Simulation summary

1. amorphous InGaZnO4 (cooled at 3 K/ps), Ga atom (neighbours O at 1.84, 1.85, 1.88 and 1.89 Å; nearest metal Zn at 2.98 Å; 3.36 Å from the defect) at interstitial H (charge +1; as a hydroxyl; nearest metals Zn at 2.3 Å, In at 2.7 Å, In at 2.7 Å, In at 2.8 Å and Zn at 3.0 Å): HSE06 ΔSCF on r2SCAN geometries (remark: not checked against measurements; a learned potential made the glass; without the cell's charged background, about 0.2 eV higher per unit of positive charge) core-level Ga 2p binding-energy shift (relative to its element's mean in the defect-free film) -0.03 eV